compound  case  theory  remark  ΔEB(Sb 3d) relative to Sb_Si (q = +1) [eV]
silicon (Si)  Bi_Si-Sb_Si pair, charge 0, atom: Sb with 6 Si at 2.52 to 3.20 Å and 1 Bi at 3.14 Å, part of the defect  HSE06 ΔSCF on r2SCAN geometries  such values missed their lab check, which had only other elements; one k-point can split like atoms by about 0.3 eV  -1.13